First-principles data

We ran PBEsol ΔSCF on r2SCAN+rVV10 geometries on a surface Mg atom (bonded to 5 O, and to O of the adsorbate; 0.1 Å above the adsorbate-free surface's top heavy atom) beside intact adsorbed hexafluoroacetylacetone (enol) on bare MgO(100) (coverage 0.71 per nm²) (remark: its lab check passed, but had no case like this; at best metastable, as a reacted form is lower; a bond of the surface opens) and found that its ΔE$_B$(Mg 2p3/2) relative to the substrate line is 0.61 eV.
When a Mg atom (bonded to 2 C, and to 2 Ru and 2 Al of the surface) of intact adsorbed MgCp2 on bare, unpassivated (110) RuAl (coverage 1.00 per nm²) is calculated with r2SCAN ΔSCF on r2SCAN+rVV10 geometries (remark: not checked against measurements; partly dissociated, with a bond stretched by over 18%; at best metastable, as a reacted form is lower), the core-level Mg 2p3/2 binding-energy shift (relative to Mg bonded to 10 C in gaseous MgCp2, after adding the adsorbate-free surface's work function) is -2.07 eV, the initial-state part of the Mg 2p3/2 shift (relative to Mg bonded to 10 C in gaseous MgCp2, after adding the adsorbate-free surface's work function) is 0.89 eV and the final-state (screening) part of the Mg 2p3/2 shift (relative to Mg bonded to 10 C in gaseous MgCp2, after adding the adsorbate-free surface's work function) is -2.96 eV.
When a Mg atom (bonded to 3 C, and to 3 O of the surface) of intact adsorbed MgCp2 on (0001)-oriented α-Al$_2$O$_3$ with its surface hydroxylated to 15.3 bridging OH per nm² (coverage 0.73 per nm²) is calculated with HSE06 ΔSCF on r2SCAN+rVV10 geometries (remark: not checked against measurements; partly dissociated, with a bond stretched by over 18%), the Mg 2p3/2 BE shift referenced to Mg bonded to 10 C in the free bis(cyclopentadienyl)magnesium molecule is -2.77 eV.